Computed values

* TiWN2 (space group R-3m): DFT (PBE) formation energy from the elements -0.81 eV/atom